Simulation summary

Li hopping along O-Si⁴⁺-O at a Si(001)/SiO2 interface, model B (around 30: Si-O-Si 153° and 157°) with charge +1 / r2SCAN (CP2K, relaxed, arrangements: 3, test path: True) / hopping barrier: 0.25 eV
I diffusion along the Si³⁺-Si³⁺-O path in amorphous SiO2 containing an oxygen vacancy (entry 3, Si-Si distance 2.32 Å, Si-O-Si angle 119°) / HSE06 (CP2K, on relaxed structures) / formation energy E_f relative to the atom in bulk crystalline Si: -1.97 eV